When Y₂MnGe₃ [Pmm2] is calculated with r2SCAN, the 11 component of the elastic stiffness tensor in Voigt notation is 121 GPa, the 12 component of the elastic stiffness tensor in Voigt notation is 38.1 GPa, the 13 component of the elastic stiffness tensor in Voigt notation is 36.8 GPa, the 22 component of the elastic stiffness tensor in Voigt notation is 133 GPa, the 23 component of the elastic stiffness tensor in Voigt notation is 83.5 GPa and the 33 component of the elastic stiffness tensor in Voigt notation is 167 GPa. We ran r2SCAN on NaAlP₂O₇ [P2₁/c] and found that its 11 component of the elastic stiffness tensor in Voigt notation is 210 GPa, its 12 component of the elastic stiffness tensor in Voigt notation is 53.9 GPa, its 13 component of the elastic stiffness tensor in Voigt notation is 59.8 GPa, its 22 component of the elastic stiffness tensor in Voigt notation is 136 GPa, its 23 component of the elastic stiffness tensor in Voigt notation is 61.8 GPa and its 33 component of the elastic stiffness tensor in Voigt notation is 211 GPa. When LiBaYS₃ [Cmcm] is calculated with r2SCAN, the 11 component of the elastic stiffness tensor in Voigt notation is 112 GPa, the 12 component of the elastic stiffness tensor in Voigt notation is 32.2 GPa, the 13 component of the elastic stiffness tensor in Voigt notation is 26.9 GPa, the 22 component of the elastic stiffness tensor in Voigt notation is 77.7 GPa, the 23 component of the elastic stiffness tensor in Voigt notation is 29.3 GPa and the 33 component of the elastic stiffness tensor in Voigt notation is 111 GPa. We ran r2SCAN on CaMn2Al10 [Cmcm] and found that its 44 component of the elastic stiffness tensor in Voigt notation is 59.2 GPa, its 55 component of the elastic stiffness tensor in Voigt notation is 50.9 GPa and its 66 component of the elastic stiffness tensor in Voigt notation is 52.2 GPa. When Hf₂AuSb₃ [P4̄m2] is calculated with r2SCAN, the 11 component of the elastic stiffness tensor in Voigt notation is 159 GPa, the 12 component of the elastic stiffness tensor in Voigt notation is 89.3 GPa, the 13 component of the elastic stiffness tensor in Voigt notation is 72.2 GPa, the 33 component of the elastic stiffness tensor in Voigt notation is 175 GPa, the 44 component of the elastic stiffness tensor in Voigt notation is 30.5 GPa and the 66 component of the elastic stiffness tensor in Voigt notation is 94.2 GPa. We ran r2SCAN on NaCeS₂ [R3̄m] and found that its 11 component of the elastic stiffness tensor in Voigt notation is 95.5 GPa, its 12 component of the elastic stiffness tensor in Voigt notation is 27.6 GPa, its 13 component of the elastic stiffness tensor in Voigt notation is 22.7 GPa, its 33 component of the elastic stiffness tensor in Voigt notation is 55.4 GPa, its 44 component of the elastic stiffness tensor in Voigt notation is 22.1 GPa and its 14 component of the elastic stiffness tensor in Voigt notation is 1.7 GPa. When MgNiIn5 [P4/mmm] is calculated with r2SCAN (remark: elastically unstable), the 11 component of the elastic stiffness tensor in Voigt notation is 94.2 GPa, the 12 component of the elastic stiffness tensor in Voigt notation is 37.7 GPa, the 13 component of the elastic stiffness tensor in Voigt notation is 48.6 GPa, the 33 component of the elastic stiffness tensor in Voigt notation is 63.1 GPa, the 44 component of the elastic stiffness tensor in Voigt notation is -7.1 GPa and the 66 component of the elastic stiffness tensor in Voigt notation is 18.6 GPa. When C₁₄H₁₀CdN₁₂S₂ [P2₁/c] is calculated with r2SCAN+rVV10, the 44 component of the elastic stiffness tensor in Voigt notation is 7.0 GPa, the 55 component of the elastic stiffness tensor in Voigt notation is 3.3 GPa, the 66 component of the elastic stiffness tensor in Voigt notation is 10.8 GPa, the 15 component of the elastic stiffness tensor in Voigt notation is 8.6 GPa, the 25 component of the elastic stiffness tensor in Voigt notation is 1.1 GPa and the 35 component of the elastic stiffness tensor in Voigt notation is -0.1 GPa.